Crystal & Space group & Theory & Result & experiment \\
\hline
LaCuO3 & R-3c & r2SCAN+rVV10 & crystal density 7.32 g/cc; E$_{compound}$ − E$_{competing}$ phases -49 meV atom⁻¹; cohesive energy 5.72 eV atom⁻¹ & - \\
CuAl$_2$AsSe$_2$ & I-4m2, No. 119 & r²SCAN & crystal density 4.40 g/cc; E$_{compound}$ − E$_{competing}$ phases 13 meV atom⁻¹; cohesive energy 3.87 eV atom⁻¹ & - \\
barium triselenide (BaSe$_3$) & P-42$_1$m, No. 113 & r2SCAN+rVV10 & crystal density 5.51 g/cc; E$_{compound}$ − E$_{competing}$ phases -43 meV atom⁻¹; cohesive energy 3.85 eV atom⁻¹ & density 5.52 g/cm³ (BaS3 type, X-ray powder diffraction) \\
Sc$_3$As$_2$S & Immm, No. 71 & GGA-PBEsol & crystal density 4.64 g/cc; E$_{compound}$ − E$_{competing}$ phases -3 meV atom⁻¹; DOS at the Fermi level 0.28 per eV per atom & - \\
1T-titanium(IV) telluride & P-3m1, No. 164 & vdW-DF-cx & crystal density 6.52 g/cc; E$_{compound}$ − E$_{competing}$ phases -26 meV atom⁻¹; DOS at the Fermi level 0.50 per eV per atom & density 6.34 g/cm³ (hexagonal) \\
ruthenium metal (Ru) & - & r²SCAN & crystal density 12.38 g/cc; E$_{compound}$ − E$_{competing}$ phases 1 meV atom⁻¹; DOS at the Fermi level 0.79 per eV per atom & density 12.36 g/cm³ (298 K, X-ray) \\
Fe$_2$CrAl & Fm-3m, No. 225 & r²SCAN & crystal density 6.57 g/cc; E$_{compound}$ − E$_{competing}$ phases 178 meV atom⁻¹; cohesive energy 4.10 eV atom⁻¹; DOS at the Fermi level 0.60 per eV per atom & - \\
calcium monotelluride (CaTe) & F-43m, No. 216 & r2SCAN+rVV10 & crystal density 3.19 g/cc; E$_{compound}$ − E$_{competing}$ phases 330 meV atom⁻¹; cohesive energy 3.96 eV atom⁻¹ & CaTe (B1, Fm-3m): density 4.33 g/cm³; CaTe (Fm-3m): cohesive energy 662 kJ/mol (heats of formation) \\
NaMoO3 & Pm-3m & r²SCAN & crystal density 4.80 g/cc; E$_{compound}$ − E$_{competing}$ phases 12 meV atom⁻¹; cohesive energy 5.23 eV atom⁻¹; DOS at the Fermi level 0.21 per eV per atom & - \\
YCu$_2$O$_4$ & C2/c, No. 15 & r2SCAN+U & crystal density 6.11 g/cc; E$_{compound}$ − E$_{competing}$ phases -43 meV atom⁻¹ & - \\
ordered CuIn$_{0.5}$Al$_{0.5}$Te$_{0.5}$S$_{1.5}$ & P1, No. 1 & r²SCAN & crystal density 4.71 g/cc; E$_{compound}$ − E$_{competing}$ phases 75 meV atom⁻¹; cohesive energy 3.77 eV atom⁻¹ & - \\
ordered CuIn$_{0.5}$Al$_{0.5}$SeS & C2, No. 5 & r²SCAN & crystal density 4.78 g/cc; E$_{compound}$ − E$_{competing}$ phases 45 meV atom⁻¹; cohesive energy 3.81 eV atom⁻¹ & - \\
NiCrTe$_4$ & C2/m, No. 12 & r²SCAN & crystal density 6.65 g/cc; E$_{compound}$ − E$_{competing}$ phases 35 meV atom⁻¹; cohesive energy 3.14 eV atom⁻¹; DOS at the Fermi level 0.34 per eV per atom & - \\
Sc$_2$InS & R-3m, No. 166 & r2SCAN+rVV10 & crystal density 4.76 g/cc; E$_{compound}$ − E$_{competing}$ phases 28 meV atom⁻¹; cohesive energy 4.88 eV atom⁻¹; DOS at the Fermi level 0.49 per eV per atom & - \\
dicalcium stannate (Ca$_2$SnO$_4$) & Pbam, No. 55 & r²SCAN & crystal density 4.79 g/cc; E$_{compound}$ − E$_{competing}$ phases -28 meV atom⁻¹; cohesive energy 5.40 eV atom⁻¹ & - \\
MgAuInSe$_3$ & P1, No. 1 & r2SCAN+rVV10 & crystal density 5.97 g/cc; cohesive energy 3.43 eV atom⁻¹ & - \\
sodium tetrahydroborate (NaBH$_4$) & Pnma, No. 62 & r²SCAN & crystal density 1.18 g/cc; E$_{compound}$ − E$_{competing}$ phases -82 meV atom⁻¹; cohesive energy 3.15 eV atom⁻¹ & NaBH4 (face-centred cubic, Fm-3m): density 1.074 g/cm³ \\
ordered Sr$_{0.5}$Ca$_{0.5}$F$_2$ & Cmc2$_1$, No. 36 & r2SCAN+rVV10 & crystal density 3.63 g/cc; E$_{compound}$ − E$_{competing}$ phases 123 meV atom⁻¹; cohesive energy 5.43 eV atom⁻¹ & - \\
ScTiSn & P4/nmm & r2SCAN+rVV10 & crystal density 5.47 g/cc; E$_{compound}$ − E$_{competing}$ phases -4 meV atom⁻¹; cohesive energy 4.81 eV atom⁻¹; DOS at the Fermi level 0.63 per eV per atom & - \\
Zr4Ni3Rh & Pmm2 & r²SCAN & crystal density 7.86 g/cc; E$_{compound}$ − E$_{competing}$ phases 11 meV atom⁻¹; cohesive energy 5.80 eV atom⁻¹; DOS at the Fermi level 0.68 per eV per atom & - \\
Ca2Ni3O8 & C2/m & r2SCAN+U & crystal density 4.44 g/cc; E$_{compound}$ − E$_{competing}$ phases 29 meV atom⁻¹ & - \\
Sc$_6$CdTe$_2$ & Pnma, No. 62 & GGA-PBEsol & crystal density 5.08 g/cc; E$_{compound}$ − E$_{competing}$ phases 27 meV atom⁻¹; DOS at the Fermi level 1.09 per eV per atom & - \\
InBi & F-43m & r2SCAN+rVV10 & crystal density 7.10 g/cc; E$_{compound}$ − E$_{competing}$ phases -39 meV atom⁻¹; cohesive energy 2.64 eV atom⁻¹; DOS at the Fermi level 0.02 per eV per atom & - \\
HgTl$_2$In & Cmmm, No. 65 & r²SCAN & crystal density 10.58 g/cc; E$_{compound}$ − E$_{competing}$ phases 40 meV atom⁻¹; cohesive energy 1.74 eV atom⁻¹; DOS at the Fermi level 0.49 per eV per atom & - \\